Computed values

Within r2SCAN ΔSCF, the La–P complex (LaHf–PSi) in zircon-type HfSiO4 (charge 0, atom: P with 4 O at 1.53 to 1.55 Å, part of the defect) (remark: such values missed their lab check, which had only other elements) is found to have a P 2p core-level binding energy shift relative to substitutional P on the Si site in charge state +1 of -0.48 eV, a P 2p initial-state CLS vs. P_Si (q = +1) of -0.51 eV and a final-state component of the P 2p CLS (vs. P_Si with q = +1) of 0.03 eV.
The Hf–P complex (HfGe–PGe) in quartz-type GeO2 (charge +1, atom: P with 4 O at 1.52 to 1.55 Å, part of the defect) was studied in r2SCAN ΔSCF (remark: such values missed their lab check, which had only other elements), where its P 2p core-level binding energy shift relative to substitutional P on the Ge site in charge state +1 equals -0.21 eV, its P 2p initial-state CLS vs. P_Ge (q = +1) equals -0.23 eV and its final-state component of the P 2p CLS (vs. P_Ge with q = +1) equals 0.02 eV.
Within HSE06 ΔSCF on r2SCAN geometries, the Cd–H complex (Cd_{Ga}–H_{i}) in zincblende GaP (#216) (charge 0, atom: P with 1 H at 1.40 Å and 3 Ga at 2.36 Å, 1.4 Å from the defect) (remark: such values missed their lab check, which had only other elements; one k-point can split like atoms by about 0.3 eV) is found to have a P 2p binding energy shift with respect to the pristine bulk of 0.63 eV.
O on P's site next to O on P's site in zinc-blende InP (F-43m) (charge 0, atom: P with 4 In at 2.54 to 2.74 Å, 4.3 Å from the defect) was studied in PBEsol ΔSCF on r2SCAN geometries (remark: such values missed their lab check, which had only other elements; one k-point can split like atoms by about 0.3 eV), where its P 2p binding energy shift with respect to the pristine bulk equals -0.28 eV.